{"compound": "ordered Mo0.5W1.5Ta", "space_group": "P-3m1", "method": "SCAN+rVV10", "atomic volume [Å³/atom]": 16}
{"compound": "CdO", "space_group": "R3m", "system": "+2% uniaxial strain along [0001], other dimensions held", "method": "r2SCAN meta-GGA", "mean nearest-neighbour distance [Å]": 2.208, "minimum distance from Cd to its nearest neighbors [Å]": 2.207, "distance from cadmium to the furthest atom in its first coordination sphere [Å]": 2.223}
{"compound": "V3PtS3Se5", "space_group": "P3m1", "system": "on the lattice of Sn3PtS3Se5", "method": "vdW-DF2", "N(E) within ~0.4 eV of EF [states/eV per atom]": 0.882, "DOS spin polarization near EF [%]": 74.78, "highest spin moment of any atom [μB]": 1.579}
{"compound": "Ga3InP3Sb", "space_group": "Amm2", "method": "HSE06 hybrid DFT", "lowest optical-branch frequency at the BZ center (negative for an imaginary mode) [1/cm]": 56.05}